Crystal	Space group	Case	Theory	Remark	Result
DyNiSi	Pnma	-	phonons alone in r2SCAN, at 300 K	-	mean free path of conduction electrons at 300 K with the r2SCAN meta-GGA 3.8 nm
CuCmO2	No. 166	temperature: 300, grain: 50	r2SCAN+U	without scattering by spins	largest eigenvalue of κ_lat (r2SCAN+U, phonon BTE, T = 300 K) 4.79 W m-1 K-1; orientation-averaged κph at 300 K with all elements monoisotopic (Boltzmann transport, r2SCAN with a Hubbard U correction) 4.78 W m-1 K-1; a-axis lattice thermal conductivity κ_lat at 300 K (r2SCAN+U, phonon BTE) 4.79 W m-1 K-1; r2SCAN+U phonon thermal conductivity in the b direction at 300 K from the Boltzmann transport equation 4.79 W m-1 K-1; lattice thermal conductivity along the c axis at 300 K (BTE, r2SCAN+U) 4.69 W m-1 K-1
CuAuInAlTe4	No. 82	-	DFT-HSE06	-	theoretical Eg^dir 0.77 eV
Bi2ZrTiO7	No. 76	-	r2SCANh	-	magnetic moment per atom 0.00 μB/atom
AgSc2AsTe2	No. 166	-	r2SCAN+rVV10	-	magnetic moment per atom 0.00 μB/atom
FeB-type zirconium monosilicide	-	(211) surface plane	DFT-r2SCAN	-	E_vac − EF 3.70 eV
BiVO4 (bismuth orthovanadate)	No. 160	-	DD-r2SCANH with spin-orbit coupling	-	energy by which the lowest direct gap exceeds the band gap with the DD-r2SCANH functional 0.26 eV
Cu4MgNb2Te8	I-42m	-	DFT-r2SCAN	-	average volume per atom 29.9 Å³ per atom
TiB2O5	No. 14	-	a learned potential, on a structure that the potential relaxed and DFT didn't	-	volume of the MLFF-optimized structure without DFT optimization 7.80 Å³ per atom; E_f (MLIP energy and geometry, not DFT-relaxed) -2.811 eV atom⁻¹; ΔE_MLIP vs. competing phases (MLIP-relaxed, not DFT-relaxed) 93 meV/atom
Ga2Se5	No. 34	-	DFT-HSE06	-	theoretical band gap Eg 1.92 eV
CdZn3Ni4Pd2Pt2O16	Pmm2	-	r2SCAN+U	without scattering by spins	a-axis lattice thermal conductivity κ_lat at 300 K (r2SCAN+U, phonon BTE) 19.62 W m-1 K-1; r2SCAN+U phonon thermal conductivity in the b direction at 300 K from the Boltzmann transport equation 12.55 W m-1 K-1; lattice thermal conductivity along the c axis at 300 K (BTE, r2SCAN+U) 12.12 W m-1 K-1; largest eigenvalue of κ_lat (r2SCAN+U, phonon BTE, T = 300 K) 19.62 W m-1 K-1; orientation-averaged κph at 300 K with all elements monoisotopic (Boltzmann transport, r2SCAN with a Hubbard U correction) 15.08 W m-1 K-1
Bi6Mo2TeO18	No. 1	-	r2SCAN, an upper bound	-	polar well depth 17.4 meV/atom; barrier height ΔE for switching the polarization from +P to −P 17.4 meV/atom
HgTaS2	No. 166	-	r2SCAN+rVV10, from the Fermi surface	-	mean intraband plasma frequency 4.02 eV
KMgPO4	P21	-	DD-r2SCANH	-	theoretical band gap Eg 9.29 eV
Ni2MnO3	No. 164	-	r2SCAN with the gap of HSE06, with independent particles	-	k_film(193 nm) 0.69; film n at 193 nm 1.78
YBO3 (yttrium orthoborate)	No. 63	temperature: 300, mass of: Y, mass: 45.0	Boltzmann equation in PET-MAD, on a structure that the potential relaxed and DFT didn't, with Y's mass set to 45	-	wave-like tunneling fraction of κL at 300 K from the Boltzmann transport equation with a machine learning potential and one element's atomic mass altered 6.00 %; four-phonon scattering fraction for heat-carrying phonons at 300 K (BTE, MLIP, one element's mass changed) 4.0 %; Λ50 at 300 K (phonon BTE, MLIP, mass of one element changed) 41.6 nm; phonon BTE thermal conductivity in the a direction at 300 K from an ML potential with a modified mass for one atomic species 7.34 W m-1 K-1; lattice thermal conductivity along the b axis at 300 K from the Boltzmann transport equation using a machine-learning potential with the atomic mass of one element changed 8.79 W m-1 K-1; MLIP-based κph parallel to c at 300 K from the Peierls–Boltzmann equation, with one element assigned a different atomic mass 10.57 W m-1 K-1
CuTa3O8	No. 15	-	r2SCANh	-	average volume per atom 11.6 Å³ per atom
CsYFe4As4	P4/mmm	(001) surface	DFT-r2SCAN	-	E_vac − EF 0.79 eV
La2Zn6Ge3	No. 189	-	DFT-r2SCAN	-	signed distance to the hull of all other phases (positive above) -18 meV/atom; total DOS at the Fermi energy 0.10 per eV per atom
In3SnO6	R3	-	DFT-r2SCAN	-	r2SCAN electron-phonon resistivity at 300 K in the lowest-resistivity direction 49.28 μΩ·cm; r2SCAN electrical resistivity anisotropy ratio (max/min) 1.21; Ziman resistivity ρe-ph at T = 77 K (r²SCAN) 5.52 μΩ·cm; temperature coefficient of the phonon-limited resistivity at 300 K in r2SCAN 0.408 % per K; τ_Drude (300 K, r2SCAN) 7.9 fs; Drude plasma frequency calculated with r2SCAN 3.44 eV
CdGeTe2	No. 156	-	a fit to the RPA's screening (on r2SCAN's bands)	-	reciprocal screening length 1.16 Å⁻¹
La6RhO12	No. 148	-	Boltzmann equation in the hybrid HSE06	-	κC/(κP + κC) at 300 K (phonon BTE, HSE06) 20.85 %; phonon ⟨Γ/ω⟩ at 300 K (HSE06, BTE) 4.14 %
Cu2O (dicopper oxide)	No. 12	-	r2SCAN+U	-	magnetic moment per atom 0.00 μB/atom
Ti4GeB2N2	No. 187	-	phonons alone in r2SCAN, at 300 K	-	mean free path of conduction electrons at 300 K with the r2SCAN meta-GGA 5.3 nm
Ag3Cd3GaTe6	No. 146	-	r2SCAN+rVV10	-	magnetic moment per atom 0.00 μB/atom
Mo5Ru3Al2	No. 123	(111) surface plane	DFT-r2SCAN	-	γ_surf 2.79 J m-2
Tl2Sb2O(PO4)2	No. 15	-	DFT-r2SCAN	-	ΔHf -1.81 eV atom⁻¹
Al2CrV3O12	No. 12	-	r2SCAN+U	-	B0 172 GPa
LuScPtB3C3Bi	R3	-	DFT-r2SCAN	-	magnetic moment per atom 0.00 μB/atom
Co3CuAl4Si2	P-3m1	-	DFT-r2SCAN	-	ρ 5.20 g/cm3; signed distance to the hull of all other phases (positive above) 24 meV/atom; crystal binding energy relative to isolated atoms 4.58 eV atom⁻¹; total DOS at the Fermi energy 0.26 per eV per atom
TiTa3S8	No. 164	-	vdW-DF-cx	-	average volume per atom 18.7 Å³ per atom
CuCd2InS4	No. 82	-	r2SCAN+rVV10	-	average volume per atom 22.9 Å³ per atom